DFT results

* NaCl-type tin arsenide (110) surface, 8.1 Å thick film: DFT-PBE (remark: doubtful) density of states within about 0.2 eV of the Fermi level 0.534 states/eV per atom
* CdInAlO<sub>4</sub> (space group R3m, rhombohedral): DFT-PBEsol lowest optical phonon at the zone centre (negative if imaginary) 68.68 cm⁻¹
* Lu<sub>2</sub>Pd<sub>2</sub>In (100) surface (space group P4/mbm, tetragonal), 7.6 Å thick film: DFT-r2SCAN theoretical band gap 0.0 eV
* PtAgCuZn (110) surface (space group Pmm2, orthorhombic), 11.2 Å thick film: DFT-r2SCAN mean distance to the nearest neighbour 2.601 Å, distance between the film's outermost nuclei 9.325 Å, shortest distance between two atoms 2.558 Å
* VN (space group P63/mmc): DFT-PBE density of states within about 0.4 eV of the Fermi level 0.494 states/eV per atom
* beta-tellurium dioxide, two-dimensional (2D) nanosheet, 1-layer slab: SevenNet-0+D3(BJ) (machine-learned potential) cleavage energy 0.6 J/m2
* Al<sub>4</sub>NPAs<sub>2</sub> (space group Cm, monoclinic): DFT-HSE06 theoretical widest gap near the Fermi level 0.662 eV, theoretical gap between filled and empty levels 0.662 eV
* Sc5AlN6 (space group C2/m): DFT-PBE shear modulus (Hill average) 148.1 GPa, Young's modulus (Hill average) 357.4 GPa, Poisson's ratio (Hill average) 0.206
* Al<sub>3</sub>PAs<sub>2</sub> (space group I-4m2, tetragonal), Al<sub>i</sub><sup>0</sup> defect, 30-atom simulation cell, with respect to the elemental phases: DFT-PBE formation energy 3.6 eV
* SnBi<sub>2</sub>Te<sub>4</sub>, I<sub>Te</sub> defect (6-fold site) in a sheet, 25% I-doped: DFT-PBEsol lattice constant a 4.503 Å, height between the outermost atoms 11.09 Å, mean distance from the doped site to its 6 nearest neighbours 3.400 Å, change in area per atom 6.479 %
* NiFe<sub>2</sub>Co (space group P-6m2, hexagonal): WC magnetic moment 1.8 μB/atom
* ordered Ge<sub>0.125</sub>Si<sub>0.875</sub> (space group Pmm2, orthorhombic), Ga<sub>Ge</sub> defect, site fraction 1/4: DFT-PBEsol substitution energy 0.5 eV
* SnSSe (space group P3m1, trigonal), two-dimensional (2D) nanosheet, 4L: r²SCAN+D3(BJ) (remark: doubtful) ionization potential 6.5 eV
* ordered Ga<sub>0.5</sub>Al<sub>0.5</sub>N (11-20) surface (space group P3m1, trigonal), 4.8 Å thick film: DFT-PBEsol ionization potential 5.5 eV
* KH2P (space group P21/m): DFT-PBE volume 21 Å³/atom
* cubic barium zirconate (space group Pm-3m, cubic), Fe<sub>Zr</sub> defect, 25% Fe-doped: DFT-PBE lattice constant a 4.167 Å, mean distance from the doped site to its 6 nearest neighbours 2.023 Å, change in volume per atom -4.274 %
* InCu<sub>3</sub>O<sub>2</sub> (100) surface (space group P2, monoclinic), 4.5 Å thick film: DFT-PBEsol ionization potential 5.0 eV
* V<sub>2</sub>MnCoSb<sub>2</sub> (11-20) surface (space group R3m, rhombohedral), 8.3 Å thick film: DFT-PBE (remark: doubtful) surface energy 1.7 J/m2
* Ta2O5 (space group C2/m), F substituting for O (site 2 of 3), 1 in 20: DFT-PBEsol substitution energy 1.3 eV
* Ga3AsSb2 (space group Imm2), (010) surface, 12.7 Å film: DFT-r2SCAN mean distance to the nearest neighbour 2.520 Å, distance between the film's outermost nuclei 11.07 Å, shortest distance between two atoms 2.428 Å
* LaTh<sub>3</sub>Zn<sub>2</sub> (space group Fmm2, orthorhombic), V<sub>La</sub><sup>0</sup> defect, 24-atom host supercell: DFT-r2SCAN density of states within about 0.4 eV of the Fermi level 1.147 states/eV per atom
* Cr2SOBr2, sheet: DFT (LDA) (remark: doubtful) electron affinity 5.2 eV
* Pb<sub>4</sub>SnS<sub>2</sub>Se<sub>3</sub> (space group R-3m, rhombohedral): SevenNet-0 (machine-learned potential) lowest optical phonon at the zone centre (negative if imaginary) 11.90 cm⁻¹
* ordered Sc<sub>0.5</sub>In<sub>0.5</sub>N (110) surface (space group P4/mmm, tetragonal), 6.8 Å thick film: SevenNet-0 (machine-learned potential) surface energy 0.8 J/m2
* Bi<sub>3</sub>SbTe<sub>6</sub> (space group Cm, monoclinic), two-dimensional (2D) nanosheet, 1-layer slab: PBEsol+D3 electron affinity 4.3 eV
* zincblende tin carbide (space group F-43m, cubic): SCAN theoretical band gap 0.9 eV
* Ga5As4Sb (space group Cm), (010) surface, 6.1 Å film: HSE06@PBE theoretical band gap 0.7 eV
* orthorhombic zinc germanium nitride (010) surface (space group Pna2<sub>1</sub>, orthorhombic), 6.5 Å thick film: DFT-PBEsol ionization potential 6.0 eV
* Sc2GaN3 (space group P-3m1): DFT-PBEsol volume 11 Å³/atom
* magnesium metasilicate ilmenite (0001) surface, 9.1 Å thick film: revTPSS ionization potential 4.9 eV
* beta-TaNO (001) surface, 5.1 Å thick film: MACE-MPA-0 (machine-learned potential) surface energy 1.2 J/m2
* Al<sub>4</sub>SiO<sub>8</sub> (space group C2/m, monoclinic): rigid-ion Morse (force field) shear modulus (Hill average) 100.2 GPa, Young's modulus (Hill average) 258.1 GPa, Poisson's ratio (Hill average) 0.288, longitudinal speed of sound in a polycrystal 9.604 km/s, transverse speed of sound in a polycrystal 5.237 km/s, elastic Debye temperature 828.9 K